DFT results

gas-phase reaction Ga(NiPr2)3 → GaH(NiPr2)2 + iPrN=CMe2; PBE0-D3(BJ) (remark: not checked against measurements); ΔH$_{rxn}$ at 298 K 86.1 kJ mol⁻¹; reaction entropy change at 298 K, 1 bar 227 J/(mol K)
GaN (wurtzite), Sr content 8.33% and Sn content 8.33% of cation sites, zero external stress, single Ga$_{40}$Sr$_4$Sn$_4$N$_{48}$ SQS cell, concerted ferroelectric switching via layered hexagonal geometry; r²SCAN+rVV10; V$_{TS}$ per cation 24.01 Å^3; transition-state c/a ratio 1.391; calculated E$_{gap}$ (at the transition state) 1.15 eV
a-InGaZnO (In:Ga:Zn = 1:3:2), O atom (bonded to 2 Ga and 1 Zn; 2.57 Å from the defect) at an O vacancy holding one H (charge +1; as H on metal; the missing O was bonded to 3 Ga; nearest metals Ga at 1.7 Å, Ga at 1.9 Å, Ga at 2.0 Å, Zn at 3.5 Å and Zn at 3.5 Å); HSE06 on r²SCAN geometries (remark: such values missed their lab check; a learned potential made the glass); nuclear quadrupole coupling constant C_Q of ¹⁷O 5.18 MHz
the gas-phase reaction Rh(thd)(CO)2 → Rh(CO)2 + thd, thd: 2,2,6,6-tetramethyl-3,5-heptanedionato; ωB97M(2)//PBE0-D3(BJ) (remark: not checked against measurements); bond dissociation enthalpy at 298 K 442.1 kJ mol⁻¹
bare W(110) surface, ordered monolayer of the phosphonic acid C12H24F3O3P (R-PO(OH)2 → RPO3H* + ½ H2, R = 12,12,12-trifluorododecyl), 3.54 molecules per square nanometre, with 1 in the computational cell; optB88-vdW on rev-vdW-DF2 geometries (remark: not checked against measurements); ΔE$_{rxn}$ per molecule (vs uncoated surface + gas, negative if favourable) -4.13 eV
β-Si3N4(0001) with 6.0 OH and 6.0 NH per nm², Mo(CO)6 adsorbed, 1.50 nm² cell, gas at 10 Pa; transition-state theory on ωB97M-V//r²SCAN+rVV10 (remark: not checked against measurements; the slab has a lower form); lg θ$_{eq}$ for molecular adsorption at 250 °C, with no reactions considered -7.3
a 6-atom Ni cluster on Si(111), with one CH3 on each top Si atom, lowest heaped or upright form; r²SCAN+rVV10 (remark: may include a change of the surface itself; an atom lies within the surface); shortest Ni-Ni distance in the cluster 2.29 Å; closest contact with a surface H atom 1.68 Å; Σq_Bader over the cluster atoms -1.52 e; net Hirshfeld spin moment of the cluster 0.0 Bohr magnetons; metal–support adhesion energy of the whole cluster, with the free cluster held in its adsorbed shape (positive if bound) 13.54 eV
c-[CCCH$_2$CH$_2$CCCHCH]* → CCH$_2$CH$_2$CCCHCHC* on Ru(0001); optB88-vdW//rev-vdW-DF2 (remark: not checked against measurements); energy of reaction with all species adsorbed separately -0.79 eV
Ti (P6$_3$/mmc), shear displacement of 1/3[$\bar{1}$2$\bar{1}$0] across the (10$\bar{1}$0) slip plane, 3% compressive strain normal to the plane, including the work done against the constant normal stress; PBEsol on r²SCAN geometries (remark: not checked against measurements); unstable stacking fault energy γ$_{usf}$ with relaxation only normal to the slip plane 355 mJ/m²
a-InGaZnO (In:Ga:Zn = 4:2:3), O atom (bonded to 2 In, 1 Ga and 1 Zn; 3.96 Å from the defect) at an O vacancy holding two H (charge 0; as two H on metals; the missing O was bonded to 3 In; nearest metals In at 1.9 Å, In at 2.2 Å, In at 2.3 Å, Zn at 2.9 Å and Zn at 3.2 Å); DFT (r2SCAN) (remark: not checked against measurements; a learned potential made the glass; with the core hole its sign may differ); O 1s XPS binding energy shift (initial-state approximation) referenced to the mean of all O sites in the defect-free film 0.37 eV; initial-state chemical shift of the O 1s XPS binding energy from the same atom's defect-free value -0.09 eV
O dangling bond on a single Si near the SiO$_2$/Si(110) interface (model 2), d$_{int}$ = 3.6 Å (in a-SiO$_2$, from interface #2); DFT (r2SCAN) (remark: one site in one model; shallow levels aren't counted; a metastable neutral radical may be missing); single stable charge state over the full range of E$_F$ in the Si gap -1 e
entrance-channel complex of the protolysis TiCl$_4$(g) + HN(CH$_3$)$_2$(g) → Ti(N(CH$_3$)$_2$)Cl$_3$(g) + HCl(g), multiplicity: singlet; r²SCAN-D4//ωB97X-D3(BJ) (remark: not checked against measurements); enthalpy change from the free reactants at 298 K -77.1 kJ mol⁻¹
gaseous AlH3(AsH3), name: (arsine)trihydridoaluminium; ωB97X-D3(BJ); Al(center)–H(ligand) distance 1.594 Å; Al–As distance 2.598 Å; ∠As–Al–H 97 deg; bond angle ∠(H–Al–H) 119 deg
indium gallium oxide (amorphous, 2 In per 1 Ga), In atom (bonded to 5 O at 2.05 to 2.39 Å), undefected host, quenched structure no. 2; DFT (r2SCAN) (remark: such values missed their lab check, which had only other elements; a learned potential made the glass; the sign means little, as η is near 1); ¹¹⁵In NMR quadrupolar coupling parameter C_Q -271 MHz; asymmetry η$_Q$ of the quadrupole coupling tensor 0.91
ZnTe (F$\bar{4}$3m), Be_Zn at the (111) intrinsic stacking fault, charge state 0; DFT (r2SCAN) (remark: not checked against measurements); E$_{seg}$ at the site nearest the fault plane, negative for binding 0.015 eV; ΔE$_{seg}$ (most favorable site near the fault, negative = segregation favored) 0.000 eV; Δγ per 1% of sites (dilute random solution estimate) 0.0 mJ/m²
cyclo[C(CH$_2$CH$_3$)CH$_2$CH$_2$CH$_2$CH$_2$]* on Rh(111); r²SCAN+rVV10//rev-vdW-DF2 (remark: the same calculation in rev-vdW-DF2 missed its lab check; the slab's lower magnetic state isn't used); energy of formation from CH$_4$(g) and H$_2$(g) 4.86 eV